First-principles data

DFT (r2SCAN) run on La2Zn4Ga3Sn (space group P-4m2) finished: colour CIELAB (L*) = 81, colour CIELAB (a*) = 1, colour CIELAB (b*) = 1, colour CIELAB (C*) = 1
DFT (r2SCAN) run on HfZr2Pd5 (space group Pbam) finished: colour CIELAB (L*) = 74, colour CIELAB (a*) = 1, colour CIELAB (b*) = 4, colour CIELAB (C*) = 4
DFT (r2SCAN) run on Ti4AuSiC2 (space group P-6m2) finished: colour CIELAB (L*) = 76, colour CIELAB (a*) = -5, colour CIELAB (b*) = 4, colour CIELAB (C*) = 6
DFT (r2SCAN) run on Sc2ZrSnB (space group P4/mmm) finished: colour CIELAB (L*) = 76, colour CIELAB (a*) = 2, colour CIELAB (b*) = -2, colour CIELAB (C*) = 2
DFT (r2SCAN) run on Sc6NiRh5 (space group Immm) finished: colour CIELAB (L*) = 72, colour CIELAB (a*) = 10, colour CIELAB (b*) = 19, colour CIELAB (C*) = 21
DFT (r2SCAN) run on Ag3Ga6Al (space group P-3m1) finished: colour CIELAB (L*) = 92, colour CIELAB (a*) = 1, colour CIELAB (b*) = -1, colour CIELAB (C*) = 1
DFT (r2SCAN) run on Ba2NiCuAs2 (space group P-6m2) finished: colour CIELAB (L*) = 65, colour CIELAB (a*) = -4, colour CIELAB (b*) = 9, colour CIELAB (C*) = 10
DFT (r2SCAN) run on ZrCo2RuB (space group P4/mmm) finished: colour CIELAB (L*) = 78, colour CIELAB (a*) = -1, colour CIELAB (b*) = -1, colour CIELAB (C*) = 2
DFT (r2SCAN) run on VWRh6 (space group P4/mmm) finished: colour CIELAB (L*) = 88, colour CIELAB (a*) = -2, colour CIELAB (b*) = 0.00, colour CIELAB (C*) = 2
r2SCAN+rVV10 run on BiPt2Te2 (space group P63/mmc) finished: colour CIELAB (L*) = 80, colour CIELAB (a*) = 2, colour CIELAB (b*) = 0.00, colour CIELAB (C*) = 2
DFT (r2SCAN) run on Ag6Zn2Ga3 (space group R-3m) finished: colour CIELAB (L*) = 93, colour CIELAB (a*) = 0.00, colour CIELAB (b*) = 1, colour CIELAB (C*) = 1
DFT (r2SCAN) run on LaTiP2 (space group R-3m) finished: colour CIELAB (L*) = 71, colour CIELAB (a*) = 0.00, colour CIELAB (b*) = -2, colour CIELAB (C*) = 2